Simulation summary

compound; symmetry; theory; formation energy [eV per atom]
rhombohedral K8CmO6; R-3, #148; r2SCAN; -1.54
orthorhombic RbUZrTe5; Pmma, #51; r2SCAN+rVV10; -1.05